Q: What does PBEsol give for Au1 Nb1 P2 (R-3m) (on the lattice of AgNbP2)?
A: The mean distance to the nearest neighbour is 2.596 Å and the mean distance from the Au site to its 12 nearest neighbours is 2.946 Å.

Q: What does PBE0 give for CdI2-type hafnium disulphide (-1.5% biaxial strain in the (0001) plane)?
A: The calculated smallest direct gap is 3.442 eV.